DFT results

DFT-LDA run on UO2(SO4) (space group P42/m), compare: structure finished: calculated LDA band gap = 2.36 eV
DFT-LDA run on PtS-type platinum(II) oxide, compare: mixture finished: calculated LDA band gap = 0.00 eV; vs measured: PtO (phase not stated): band gap 1.3 eV (anodic passive film on the metal)